{"formula": "tetragonal ordered ThCd0.5Zn0.5AsN", "sg": "#129", "xc": "r2SCAN+rVV10", "enthalpy of formation [eV atom⁻¹]": -1.30}
{"formula": "tetragonal ZnCs2Te2", "sg": "#132", "xc": "r2SCAN+rVV10", "weighted surface energy of the Wulff shape [J/m2]": 0.16, "Wulff shape flatness": 1, "equilibrium crystal shape (ECS) elongation": 2.29, "formation energy ΔEf for a 5 nm crystallite [eV atom⁻¹]": -0.985}
{"formula": "tetragonal BiHf3Se", "sg": "#129", "xc": "rev-vdW-DF2", "theoretical density [g/cm3]": 11.94, "energy above the convex hull of competing phases [meV/atom]": 89, "D(EF) [per eV per atom]": 1.04}
{"formula": "tetragonal Ta4C3N", "sg": "#139", "xc": "r²SCAN", "shear elastic modulus [GPa]": 208, "modulus of elasticity in tension [GPa]": 517}
{"formula": "tetragonal Al3BN4", "sg": "#121", "xc": "DD-r2SCANH", "excess of the smallest direct bandgap over the fundamental bandgap at the DD-r2SCANH level [eV]": 0.00}
{"formula": "monoclinic YPr2Na3O6", "sg": "#15", "case": "(001) surface", "xc": "r2SCAN+rVV10", "remark": "4f levels left out", "CBM depth below vacuum (semi-local functional) [eV]": 0.13, "IE (semilocal DFT) [eV]": 4.58}
{"formula": "hexagonal Fe4ScB", "sg": "#191", "xc": "r²SCAN", "shear elastic modulus [GPa]": 90, "modulus of elasticity in tension [GPa]": 229}
{"formula": "monoclinic vanadium tetrafluoride (VF4)", "sg": "#14", "case": "start: r²SCAN", "xc": "DFT (r2SCAN)", "starting DFT (r2SCAN) gap for G0W0 [eV]": 1.54}
{"formula": "orthorhombic MoVC", "sg": "#29", "xc": "r²SCAN", "energy above the convex hull of competing phases [meV/atom]": 38, "D(EF) [per eV per atom]": 0.52}
{"formula": "tetragonal SnTa2Ti", "sg": "#129", "xc": "r²SCAN", "cell volume per atom [Å³ per atom]": 18.9}
{"formula": "NdTa2O6F", "sg": "Imma", "xc": "HSE06", "remark": "4f levels left out", "calculated energy band gap [eV]": 4.79}
{"formula": "monoclinic MoBiTlO5", "sg": "#12", "xc": "r²SCAN", "enthalpy of formation [eV atom⁻¹]": -1.67}
{"formula": "orthorhombic zinc oxide (ZnO)", "sg": "#61", "experiment": "ZnO (zincite, P63mc): formation enthalpy -348.3 kJ/mol (298 K)", "xc": "HSE06", "enthalpy of formation [eV atom⁻¹]": -1.51}
{"formula": "tetragonal ordered TaGa2.5Al0.5", "sg": "#119", "case": "(114) surface", "xc": "r²SCAN", "remark": "on (114), C next to Ta, H to Al and Ta", "DFT-r2SCAN energy of side-by-side CH4 dissociation products [eV]": 0.60}
{"formula": "tetragonal Os4CaNa2P4", "sg": "#139", "case": "face: (0 0 1)", "xc": "r²SCAN", "weighted surface energy of the Wulff shape [J/m2]": 0.67, "percentage of total facet area from the dominant form in the equilibrium morphology [%]": 65, "Wulff shape flatness": 4.03, "equilibrium crystal shape (ECS) elongation": 1, "degree of sphericity of the equilibrium crystal habit": 0.68, "formation energy ΔEf for a 5 nm crystallite [eV atom⁻¹]": -0.437}
{"formula": "orthorhombic NiMgSiO4", "sg": "#74", "xc": "r2SCAN+U", "theoretical density [g/cm3]": 4.35, "energy above the convex hull of competing phases [meV/atom]": 27}